| Crystal | Case | Method | Remark | Energy of the heaped or upright form relative to the flat-lying form [eV] |
|---|---|---|---|---|
| Fe_2/1T-HfS₂ (monolayer) | adsorption only, no surface reaction | PBEsol | the same calculation in r2SCAN+rVV10 missed its lab check; rests on an intact structure that is metastable against reacting with the surface | 1.49 |
| Nb_n cluster (n = 3) on silylated α-cristobalite SiO₂(101) (OSiMe3 coverage 2.4 nm⁻², OH coverage 2.4 nm⁻²) | adsorption only, no surface reaction | r2SCAN+rVV10 | this method missed its lab check; may include a change of the surface itself; an atom lies within the surface; the two forms lie at unlike depths, so it's no preference of shape; rests on an intact structure that is metastable against reacting with the surface; the heaped form may be barely stable, or a saddle | 0.22 |
| a 6-atom Ag cluster on β-Si3N4(10-10) with 4.5 NH2 and 4.5 NH per nm² | unreacted with the surface | r2SCAN+rVV10 | this method missed its lab check; may include a change of the surface itself | -0.05 |
| 4-atom Pd nucleus on a substrate-free MoS₂ monolayer with one S vacancy for every 16 top S sites | adsorption only, no surface reaction | HSE06+D3(BJ)//r2SCAN+rVV10 | the same calculation in r2SCAN+rVV10 missed its lab check; the flat form isn't level | 1.07 |
| 5-atom Pd cluster on the bare TiC(100) surface | adsorption only, no surface reaction | r2SCAN+rVV10 | this method missed its lab check | 0.21 |
| Mg_4 cluster adsorbed on Pt(111) | adsorption only, no surface reaction | r2SCAN+rVV10 | this method missed its lab check; the program warned about an electronic state | 2.41 |
| 4-atom Re cluster on the bare AlN(10-10) surface | adsorption only, no surface reaction | rev-vdW-DF2 | the same calculation in r2SCAN+rVV10 missed its lab check | 0.71 |
| a 3-atom Bi cluster on bare RuO2(110) | unreacted with the surface | r2SCAN+rVV10 | this method missed its lab check; the slab's magnetism may be an artefact | 1.09 |
| a 5-atom Mn cluster on bare TaC(100) | unreacted with the surface | PBEsol | the same calculation in r2SCAN+rVV10 missed its lab check | -0.04 |